Task: estimate the HSE06 on r2SCAN geometries result for an O atom (bonded to 2 Ga and 1 Zn; 2.95 Å from the defect) at an O vacancy holding one H (charge +1; as H on metal; the missing O was bonded to 2 Ga and 1 Zn; nearest metals Zn at 2.0 Å, Ga at 2.5 Å, Ga at 3.3 Å, In at 3.6 Å and In at 3.7 Å) in low-density amorphous InGaZnO4 (4.75 g/cm³) (remark: such values missed their lab check; a learned potential made the glass; includes a lasting rearrangement of the glass).
Answer: quadrupole coupling C_Q of ¹⁷O 4.80 MHz